Calculated properties

compound & symmetry & case & theory & result \\
\hline
Hf2TiVO8 & Cm & N substituting for O (next to 1 Hf, 1 Ti and 1 V), 4.17% N & DFT (PBEsol) & unit cell dimension a 12.58 Å; b-axis length 3.872 Å; unit-cell parameter c 6.635 Å; ⟨dNN⟩ (dopant site, 3-fold coordination) 1.933 Å; volume change per atom 0.166 % \\
rhombohedral Ru2CoNiAl4 & R-3m & ruthenium-site palladium (PdRu), 1 in 8 & DFT (PBEsol) & unit cell dimension a 4.126 Å; unit-cell parameter c 20.19 Å; ⟨dNN⟩ (dopant site, 8-fold coordination) 2.565 Å; volume change per atom 0.518 % \\
rhombohedral Au2InSnSb2 & R3m & - & DFT (PBE) & unit cell dimension a 4.910 Å; unit-cell parameter c 22.66 Å \\
TaWCo4 & P-6m2 & - & DFT (PBEsol) & unit cell dimension a 4.655 Å; unit-cell parameter c 7.598 Å \\
orthorhombic BaSrHf2O6 & Imm2 & - & DFT (r2SCAN) & unit cell dimension a 5.855 Å; b-axis length 8.244 Å; unit-cell parameter c 5.864 Å \\
trigonal K2Sb2HfS6 & P-3 & - & DFT (PBEsol) & unit cell dimension a 6.762 Å; unit-cell parameter c 7.317 Å; density 3.969 g/cm^3; mean nearest-neighbour (NN) spacing 2.671 Å; min. internuclear distance 2.547 Å \\
monoclinic InAlPAs & Cc & - & DFT (PBEsol) & unit cell dimension a 8.167 Å; b-axis length 8.166 Å; unit-cell parameter c 7.037 Å; density 4.288 g/cm^3; mean nearest-neighbour (NN) spacing 2.438 Å; β (conventional cell) 125.2 deg \\
hexagonal VWN2 & P-6m2 & - & DFT (PBEsol) & unit cell dimension a 2.789 Å; unit-cell parameter c 16.52 Å \\